Cs2W3Mo3Te3Se3 (P-6), temperature: 300 / r2SCAN+rVV10 / lattice thermal conductivity in its best direction at 300 K by the Boltzmann equation in r2SCAN 4.51 W/(m K) / mean lattice thermal conductivity with one isotope of each element at 300 K by the Boltzmann equation in r2SCAN 1.82 W/(m K) / share of the heat-carrying phonons' scattering that is by four-phonon collisions at 300 K by the Boltzmann equation in r2SCAN 8.9 % / free path beyond which half of the heat is carried at 300 K by the Boltzmann equation in r2SCAN 15.6 nm / lattice thermal conductivity along a at 300 K by the Boltzmann equation in r2SCAN 0.41 W/(m K) / lattice thermal conductivity along b at 300 K by the Boltzmann equation in r2SCAN 0.41 W/(m K)
ReGaSi (P4/nmm), temperature: 300 / r²SCAN / lattice thermal conductivity in its best direction at 300 K by the Boltzmann equation in r2SCAN 17.08 W/(m K) / mean lattice thermal conductivity with one isotope of each element at 300 K by the Boltzmann equation in r2SCAN 15.41 W/(m K) / share of the heat-carrying phonons' scattering that is by four-phonon collisions at 300 K by the Boltzmann equation in r2SCAN 6.0 % / free path beyond which half of the heat is carried at 300 K by the Boltzmann equation in r2SCAN 30.8 nm / lattice thermal conductivity along a at 300 K by the Boltzmann equation in r2SCAN 17.08 W/(m K) / lattice thermal conductivity along b at 300 K by the Boltzmann equation in r2SCAN 17.08 W/(m K)
CdZn4S5 (R3m), temperature: 300 / r²SCAN / lattice thermal conductivity in its best direction at 300 K by the Boltzmann equation in r2SCAN 12.02 W/(m K) / mean lattice thermal conductivity with one isotope of each element at 300 K by the Boltzmann equation in r2SCAN 11.38 W/(m K) / share of the heat-carrying phonons' scattering that is by four-phonon collisions at 300 K by the Boltzmann equation in r2SCAN 20.7 % / free path beyond which half of the heat is carried at 300 K by the Boltzmann equation in r2SCAN 119.8 nm / lattice thermal conductivity along a at 300 K by the Boltzmann equation in r2SCAN 12.02 W/(m K) / lattice thermal conductivity along b at 300 K by the Boltzmann equation in r2SCAN 12.02 W/(m K)
β-germanium disulfide (P2_1/c) / r2SCAN+rVV10 / lattice thermal conductivity in its best direction at 300 K by the Boltzmann equation in r2SCAN 1.57 W/(m K)
beryllium silicate (Pc), temperature: 300, grain: 20 / r²SCAN / lattice thermal conductivity in its best direction at 300 K by the Boltzmann equation in r2SCAN 95.63 W/(m K) / mean lattice thermal conductivity with one isotope of each element at 300 K by the Boltzmann equation in r2SCAN 79.61 W/(m K) / share of the heat-carrying phonons' scattering that is by four-phonon collisions at 300 K by the Boltzmann equation in r2SCAN 1.6 % / free path beyond which half of the heat is carried at 300 K by the Boltzmann equation in r2SCAN 151.2 nm / lattice thermal conductivity along a at 300 K by the Boltzmann equation in r2SCAN 78.81 W/(m K) / lattice thermal conductivity along b at 300 K by the Boltzmann equation in r2SCAN 62.14 W/(m K)
Al4B6O15 (R3), temperature: 300 / r²SCAN / lattice thermal conductivity in its best direction at 300 K by the Boltzmann equation in r2SCAN 23.01 W/(m K) / mean lattice thermal conductivity with one isotope of each element at 300 K by the Boltzmann equation in r2SCAN 14.96 W/(m K) / share of the heat-carrying phonons' scattering that is by four-phonon collisions at 300 K by the Boltzmann equation in r2SCAN 5.1 % / free path beyond which half of the heat is carried at 300 K by the Boltzmann equation in r2SCAN 83.9 nm / lattice thermal conductivity along a at 300 K by the Boltzmann equation in r2SCAN 10.84 W/(m K) / lattice thermal conductivity along b at 300 K by the Boltzmann equation in r2SCAN 10.84 W/(m K)
HgCd3Te4 (P-43m), temperature: 300 / r2SCAN+rVV10 / lattice thermal conductivity in its best direction at 300 K by the Boltzmann equation in r2SCAN 1.22 W/(m K) / mean lattice thermal conductivity with one isotope of each element at 300 K by the Boltzmann equation in r2SCAN 1.23 W/(m K) / share of the heat-carrying phonons' scattering that is by four-phonon collisions in r2SCAN with dispersion forces at 300 K 38 % / free path beyond which half of the heat is carried at 300 K by the Boltzmann equation in r2SCAN 13.8 nm / lattice thermal conductivity along a at 300 K by the Boltzmann equation in r2SCAN 1.22 W/(m K) / lattice thermal conductivity along b at 300 K by the Boltzmann equation in r2SCAN 1.22 W/(m K)
HgBeSe2 (I-42d), temperature: 300 / r²SCAN / lattice thermal conductivity in its best direction at 300 K by the Boltzmann equation in r2SCAN 1.54 W/(m K) / mean lattice thermal conductivity with one isotope of each element at 300 K by the Boltzmann equation in r2SCAN 1.51 W/(m K) / share of the heat-carrying phonons' scattering that is by four-phonon collisions at 300 K by the Boltzmann equation in r2SCAN 25.3 % / free path beyond which half of the heat is carried at 300 K by the Boltzmann equation in r2SCAN 61.6 nm / lattice thermal conductivity along a at 300 K by the Boltzmann equation in r2SCAN 1.54 W/(m K) / lattice thermal conductivity along b at 300 K by the Boltzmann equation in r2SCAN 1.54 W/(m K)
BaSe3 (P-421m) / r2SCAN+rVV10 / lattice thermal conductivity in its best direction at 300 K by the Boltzmann equation in r2SCAN 1.35 W/(m K)
Ag2BeGeTe4 (I-4), temperature: 300 / r2SCAN+rVV10 / lattice thermal conductivity in its best direction at 300 K by the Boltzmann equation in r2SCAN 1.72 W/(m K) / mean lattice thermal conductivity with one isotope of each element at 300 K by the Boltzmann equation in r2SCAN 1.62 W/(m K) / share of the heat-carrying phonons' scattering that is by four-phonon collisions at 300 K by the Boltzmann equation in r2SCAN 22.8 % / free path beyond which half of the heat is carried at 300 K by the Boltzmann equation in r2SCAN 40.2 nm / lattice thermal conductivity along a at 300 K by the Boltzmann equation in r2SCAN 1.72 W/(m K) / lattice thermal conductivity along b at 300 K by the Boltzmann equation in r2SCAN 1.72 W/(m K)
beta-HfB2O5, temperature: 300 / r²SCAN / lattice thermal conductivity in its best direction at 300 K by the Boltzmann equation in r2SCAN 15.79 W/(m K) / mean lattice thermal conductivity with one isotope of each element at 300 K by the Boltzmann equation in r2SCAN 13.27 W/(m K) / share of the heat-carrying phonons' scattering that is by four-phonon collisions at 300 K by the Boltzmann equation in r2SCAN 2.3 % / free path beyond which half of the heat is carried at 300 K by the Boltzmann equation in r2SCAN 133.4 nm / lattice thermal conductivity along a at 300 K by the Boltzmann equation in r2SCAN 14.00 W/(m K) / lattice thermal conductivity along b at 300 K by the Boltzmann equation in r2SCAN 11.83 W/(m K)
Mg3Nb2O8 (C2/m) / r²SCAN / lattice thermal conductivity in its best direction at 300 K by the Boltzmann equation in r2SCAN 11.59 W/(m K) / ratio of the lattice thermal conductivity to the linear expansion at 300 K in r2SCAN 1.41 MW/m